A Zr substitutional on Hf (Zr_Hf) (next to 5 C and 1 N) in Hf6C5N (space group C2/m) (16.7% Zr) was studied in r2SCAN+rVV10, where its density of states N(E) averaged over approximately EF ± 0.4 eV equals 0.130 states/eV per atom. Within DFT (r2SCAN), a neutral N vacancy in LiBa3N (space group P63/mmc) (30-atom cell) is found to have a density of states N(E) averaged over approximately EF ± 0.4 eV of 0.871 states/eV per atom. A Zr substitutional on Hf (Zr_Hf) in cubic Laves phase HfZn2 (1 in 8) was studied in vdW-DF-cx (remark: doubtful), where its density of states N(E) averaged over approximately EF ± 0.4 eV equals 0.893 states/eV per atom. A Cd substitutional on Al (Cd_Al) (next to 1 Co) in CoAg3Al6 (space group P3m1) (1 in 18) was studied in DFT (PBE), where its density of states N(E) averaged over approximately EF ± 0.4 eV equals 0.239 states/eV per atom. A neutral Zr monovacancy (V_Zr) (6-fold site) in Zr3Ta3Al2C4 (space group P-3m1) (36-atom cell) was studied in DFT (r2SCAN), where its density of states N(E) averaged over approximately EF ± 0.4 eV equals 0.319 states/eV per atom. Within DFT (PBEsol), a Pd substitutional on Ni (Pd_Ni) in CoNiAl2 (space group P2/m) (1 in 8) is found to have a density of states N(E) averaged over approximately EF ± 0.4 eV of 0.727 states/eV per atom, a spin polarisation near the Fermi level of -28.42 %, a net magnetic moment of the simulation cell (spin only) of 5.39 Bohr magnetons and a maximum local spin moment of 0.623 Bohr magnetons. Within SCAN, TaN (space group P6_3/mmc) is found to have a density of states N(E) averaged over approximately EF ± 0.4 eV of 0.140 states/eV per atom. Ge2C3Si3 (space group P3m1) was studied in rev-vdW-DF2, where its density of states N(E) averaged over approximately EF ± 0.4 eV equals 0.146 states/eV per atom. A Hf substitutional on W (Hf_W) in WGe2 (space group Immm) (under +0.8% of biaxial strain in the (100) plane, 1 in 9) was studied in DFT (PBE), where its density of states N(E) averaged over approximately EF ± 0.4 eV equals 0.315 states/eV per atom. TiCoSi (space group Pnma) was studied in DFT (r2SCAN), where its density of states N(E) averaged over approximately EF ± 0.4 eV equals 0.736 states/eV per atom. Ga3NPAs (space group Cm) was studied in DFT (PBEsol), where its density of states N(E) averaged over approximately EF ± 0.4 eV equals 0.033 states/eV per atom. Within DFT (r2SCAN), a Sn substitutional on Sc (Sn_Sc) (next to 4 As and 2 Se) in Sc2ZrAs2Se2 (space group Pmmm) (under +4.5% of biaxial strain in the (010) plane ({001} on the underlying tetragonal axes), 25% Sn) is found to have a density of states N(E) averaged over approximately EF ± 0.4 eV of 0.268 states/eV per atom. Within DFT (PBEsol), a neutral Ti monovacancy (V_Ti) in CsCl-type TiRu (32-atom cell) is found to have a density of states N(E) averaged over approximately EF ± 0.4 eV of 0.382 states/eV per atom. A neutral Pt-on-Ti antisite in TiPt2Se6 (space group P-3m1) (36-atom cell) was studied in optB88-vdW, where its density of states N(E) averaged over approximately EF ± 0.4 eV equals 0.266 states/eV per atom. ordered Ge0.8Sn0.2 (space group Imm2) was studied in DFT (PBE), where its density of states N(E) averaged over approximately EF ± 0.4 eV equals 0.076 states/eV per atom. Within DFT-LDA, a neutral Se-on-Pt antisite (Se_Pt) in ZrPtS2Se2 (space group P3m1) (24-atom cell) is found to have a density of states N(E) averaged over approximately EF ± 0.4 eV of 0.169 states/eV per atom. A Hf substitutional on Ti (Hf_Ti) in C54 TiGe2 (space group Fddd) (8.33% Hf) was studied in DFT (PBEsol), where its density of states N(E) averaged over approximately EF ± 0.4 eV equals 0.385 states/eV per atom. A neutral Nb monovacancy (V_Nb) in ZrNbC2 (space group R-3m) (28-atom cell) was studied in DFT (r2SCAN), where its density of states N(E) averaged over approximately EF ± 0.4 eV equals 0.243 states/eV per atom. N substituting for O (site 1 of 6) in Ti5VO10 (space group Amm2) (10% N) was studied in DFT (r2SCAN), where its density of states N(E) averaged over approximately EF ± 0.4 eV equals 0.338 states/eV per atom, its spin polarisation near the Fermi level equals 44.23 %, its net magnetic moment of the simulation cell (spin only) equals 3.088 Bohr magnetons and its maximum local spin moment equals 1.665 Bohr magnetons. Within AM05, a B substitutional on Si (B_Si) (site 2 of 4) in ordered Si1.5Ge0.5C (space group Pmm2) (1 in 12) is found to have a density of states N(E) averaged over approximately EF ± 0.4 eV of 0.112 states/eV per atom. Within DFT-LDA, a neutral Ni vacancy in ScNi2Si2 (space group I4/mmm) (25-atom cell) (remark: doubtful: the average over energy may be far from the value at the Fermi level itself, and can even change the other way) is found to have a density of states N(E) averaged over approximately EF ± 0.4 eV of 0.619 states/eV per atom. A neutral Ge-on-Si antisite (next to 5 Si and 5 W) in W3Ge2Si4 (space group Fmm2) (27-atom cell) was studied in DFT (PBE), where its density of states N(E) averaged over approximately EF ± 0.4 eV equals 0.180 states/eV per atom. Within PBE+rVV10L, S substituting for O (site 4 of 4) in Ba2LaCu3O7 (space group Pmmm) (1 in 14) (remark: doubtful) is found to have a density of states N(E) averaged over approximately EF ± 0.4 eV of 0.393 states/eV per atom. Within DFT (PBEsol), a neutral Si monovacancy (V_Si) in CoNiSi4 (space group P4/mmm) (24-atom cell) is found to have a density of states N(E) averaged over approximately EF ± 0.4 eV of 0.312 states/eV per atom. A neutral Ru monovacancy (v_Ru) in V2MoRu (space group Fm-3m) (32-atom cell) was studied in DFT (r2SCAN), where its density of states N(E) averaged over approximately EF ± 0.4 eV equals 0.560 states/eV per atom. Ga2Al2N3P (space group Cm) was studied in DFT-LDA (remark: doubtful), where its density of states N(E) averaged over approximately EF ± 0.4 eV equals 0.034 states/eV per atom. ordered Sn0.5Si4.5C (space group Cm) was studied in DFT (PBEsol), where its density of states N(E) averaged over approximately EF ± 0.4 eV equals 0.282 states/eV per atom. Within DFT (PBEsol), a Ni substitutional on Ag (Ni_Ag) in LiPd4AgAl2 (space group R-3m) (1 in 4) is found to have a density of states N(E) averaged over approximately EF ± 0.4 eV of 0.421 states/eV per atom. A neutral Si-on-W antisite (Si_W) in TaWSi4 (space group C2/m) (36-atom cell) was studied in r2SCAN+SOC, where its density of states N(E) averaged over approximately EF ± 0.4 eV equals 0.213 states/eV per atom. CdSiCTe (space group P3m1) was studied in PBE+D3(BJ), where its density of states N(E) averaged over approximately EF ± 0.4 eV equals 0.235 states/eV per atom. Within DFT (r2SCAN), a neutral O interstitial (O_i) in CuCr2S4 (space group I4_1/amd) (28-atom cell) is found to have a density of states N(E) averaged over approximately EF ± 0.4 eV of 0.312 states/eV per atom, a spin polarisation near the Fermi level of 73.52 %, a net magnetic moment of the simulation cell (spin only) of 20.09 Bohr magnetons and a maximum local spin moment of 2.608 Bohr magnetons. Within DFT (PBE), a C substitutional on B (C_B) (site 2 of 4) in WCrB8 (space group C2/m) (4.17% C) is found to have a density of states N(E) averaged over approximately EF ± 0.4 eV of 0.139 states/eV per atom.